Simulation summary

We ran DFT (r2SCAN) on Zn at the (10-11)[1-210] symmetric tilt grain boundary in hcp Ru (most stable site, one solute atom per 0.66 nm²) and found that its d_min(Zn-Ru) at the Zn solute is 2.56 Å, its Q_Bader(Zn solute) is 0.27 e and its Zn solute Voronoi volume is 13.3 Å^3. When Zn substituting for Ru at the Σ3 (112)[1-10] symmetric tilt grain boundary in RuAl with the CsCl structure (lowest-energy site, one solute atom per 0.87 nm²) is calculated with DFT (r2SCAN) (remark: the host has moments that may be an artifact), the d_min(Zn-Ru) at the Zn solute is 2.58 Å, the d_min(Zn-Al) at the Zn solute is 2.61 Å, the Q_Bader(Zn solute) is -0.25 e and the Zn solute Voronoi volume is 14.2 Å^3.